At the rVV10 level, MoSn2Se6 (C2/m, No. 12) (remark: not the ground state) shows a magnetic moment of 0.09 μB per atom. At the DFT-PBE level, Ta3NbS10 (P4mm, No. 99) shows a volume of 34.4 Å³ per atom. At the DFT-PBEsol level, Li8TiO6 (R-3, No. 148) (remark: doubtful) shows an electron effective mass of 3.88 electron masses. At the PBEsol+D3 level, CSi5 (I-4m2) shows a density of states within about 0.2 eV of the Fermi level of 0.057 states/eV per atom.